Simulation summary

r2SCAN gives the (0001) face of EuGeF [R-3m, no. 166] an E_surf of 0.48 J m⁻².
PBE predicts that the (001) face of WSi [P4/nmm, no. 129] has an E_surf of 2.31 J m⁻².
r2SCAN predicts that the (107) face of RhPt5Sn2 [I4mm, no. 107] has an E_surf of 1.70 J m⁻².
r2SCAN predicts that the (100) face of rocksalt strontium sulphide has an E_surf of 0.46 J m⁻².
r2SCAN gives the (110) surface of VGa4 [Im-3m] (another cut) an E_surf of 1.10 J m⁻².
PBE gives the (111) face of Ba2Ru [Fm-3m, no. 225] an E_surf of 0.29 J m⁻².
r2SCAN predicts that the (103) surface of ThRh2Si2 [I4/mmm] has an E_surf of 1.57 J m⁻².
r2SCAN predicts that the (110) face of Ca6GaBiO2 [Fm-3m, no. 225] (another cut) has an E_surf of 1.14 J m⁻².
r2SCAN gives the (100) face of cubic perovskite BaPaO3 (remark: perhaps lowered by a distortion) an E_surf of 0.74 J m⁻².
PBE gives the (110) face of Th2Ga [I4/mcm, no. 140] an E_surf of 1.29 J m⁻².
r2SCAN predicts that the (2-1-11) face of ScTi10As12 [P31m, no. 157] (remark: perhaps lowered by a distortion) has an E_surf of 1.19 J m⁻².
r2SCAN+rVV10 predicts that the (311) face of K2BiTaO6 [Fm-3m, no. 225] has an E_surf of 1.17 J m⁻².
PBE gives the (001) face of HgCo2S2 [I4/mmm, no. 139] an E_surf of 0.02 J m⁻².
r2SCAN+rVV10 gives the (011) surface of Ba2AuO2Br [Immm] (another cut) (remark: perhaps lowered by a distortion) an E_surf of 0.69 J m⁻².
r2SCAN gives the (01-11) face of Cu2Al3 [P-3m1, no. 164] an E_surf of 1.17 J m⁻².
PBE gives the (010) surface of CrB-type LaGa [Cmcm] an E_surf of 0.52 J m⁻².
r2SCAN+rVV10 predicts that the (110) face of Pt3Tl [Pm-3m, no. 221] has an E_surf of 1.54 J m⁻².
r2SCAN gives the (0001) surface of TaAsS2 [R-3m] an E_surf of 0.04 J m⁻².
r2SCAN predicts that the (112) face of chalcopyrite-type CuPN2 (remark: may be polar) has an E_surf of 1.63 J m⁻².
r2SCAN+rVV10 predicts that the (10-10) face of 2H-silicon carbide [P63mc, no. 186] has an E_surf of 2.83 J m⁻². Experiment gives SiC (hexagonal, P63mc) a mean surface energy of 3 J/m².
r2SCAN gives the (101) face of nickel disulfide (NiS2) [Pnnm, no. 58] an E_surf of 0.45 J m⁻².
PBE predicts that the (100) face of Sr2IrAu [Fm-3m, no. 225] (another cut) has an E_surf of 1.31 J m⁻².
r2SCAN predicts that the (010) face of Ba4ScRh5 [Cmmm, no. 65] has an E_surf of 0.20 J m⁻².
r2SCAN predicts that the (11-20) face of LiPt3B [P-62m, no. 189] has an E_surf of 1.44 J m⁻².